Calculated properties

B2GP-PLYP-D3(BJ)//ωB97X-D3(BJ) run on gas-phase dissociative electron attachment e⁻ + Ru(EtCp)Me → RuMe + EtCp⁻ (remark: not checked against measurements) finished: thermodynamic threshold energy at 0 K = 2.51 eV
r2SCAN run on amorphous In-Ga-Zn oxide (In:Ga:Zn = 4:1:1), O atom (neighbours In at 2.15 Å (which has 5 O), In at 2.18 Å (5 O), Zn at 2.20 Å (5 O), In at 2.34 Å (6 O); 6.32 Å from the defect) at an O vacancy holding one H (charge 0; as H on metal; the missing O was bonded to 3 In and 1 Zn; nearest metals Zn at 1.6 Å, In at 2.1 Å, In at 2.2 Å, In at 3.6 Å and In at 3.6 Å) (remark: a learned potential made the glass; this form is never the stable one in HSE06) finished: s-orbital spin population in the atom's PAW sphere = 0.006 electrons, p-orbital spin population in the atom's PAW sphere = 0.088 electrons
LDA on r2SCAN geometries run on ZnTe (F-43m), (111) coherent twin boundary, a rotation twin, under 2% compressive biaxial strain in the plane finished: −eΔφ across the fault, going toward the cation face (φ = electrostatic potential) = -0.018 eV
HSE06 on r2SCAN geometries run on amorphous InGaZnO4 with a low mass density of 5.53 g cm⁻³, O atom (bonded to 1 In, 1 Ga and 2 Zn at 1.86 to 2.18 Å), defect-free, quenched sample 6 (remark: such values missed their lab check; a learned potential made the glass) finished: C_Q(¹⁷O) = -2.73 MHz
vdW-DF2 run on atomic Br/Mo(110), clean surface, coverage 0.89 per nm² finished: shortest interfacial Br-Mo bond, adsorbate Br to substrate Mo = 2.74 Å
r2SCAN run on amorphous oxide with a metal composition of In:Ga:Zn = 4:2:3, O atom (bonded to 3 In and 1 Zn; 3.65 Å from the defect) at an O vacancy (charge +2; the missing O was bonded to 2 In, 1 Ga and 1 Zn; nearest metals Zn at 2.0 Å, In at 2.2 Å, Ga at 2.3 Å, In at 2.6 Å and Zn at 3.1 Å) (remark: such values missed their lab check; a learned potential made the glass) finished: C_Q(¹⁷O) = 1.35 MHz, quadrupolar asymmetry = 0.85
DD-RSH-CAM run on rock-salt MgO, Mg-site Pd finished: 300 K emission peak width (FWHM) for capture of a CBM electron by the +1 charge state = 0.93 eV
LDA on r2SCAN+rVV10 geometries run on Ca dopant on the Ga sublattice at the (10-10)-plane 180° domain wall in wurtzite GaN, the zigzag inversion boundary IDB*, charge -1, one defect per 99 Å² of wall (remark: not checked against measurements; uncorrected for its images' field, which can attract the wall) finished: domain-wall binding energy of the defect (positive = bound) = 0.216 eV, abs(ΔE) between the two domains = 0.000 eV
r2SCAN+rVV10//rev-vdW-DF2 run on RhCl(CO)* → RhCl* + CO* on Rh(211) (remark: this method puts whole depositions too far uphill; the slab's lower magnetic state isn't used) finished: reaction energy at infinite separation of the adsorbed species = -0.14 eV
HSE06 run on diamond-cubic Ge (Fd-3m), Re on Ge's site, net spin 1 μB at charge 0 and 0 μB at charge -1 finished: transition level ε(0/−1) measured from the VBM = 0.12 eV, transition level ε(0/−1) measured down from the CBM = 0.68 eV
PBE0-D3(BJ) on r2SCAN+rVV10 geometries run on Si27C18O45H54 model of porous organosilicate glass (SiCOH) with two methyls for every three silicon atoms, one HF molecule, at one cell's bottleneck, centred 2.18 Å from the nearest atom of the undisturbed glass, closest contact H to H 2.25 Å (remark: not checked against measurements; the glass is a bond-switching model; a lower path may be missing) finished: bottleneck energy of the easiest permeation path through the glass, relative to the permeant in vacuum = -0.18 eV, migration energy Em (deepest site to the peak of the lowest-barrier path across the glass) = 0.29 eV
RPBE//rev-vdW-DF2 run on Langmuir–Hinshelwood step SiF* + H* → HF* + Si* on Si-terminated CoSi2(111) finished: activation energy Ea (reference: reactants adsorbed separately) = 2.32 eV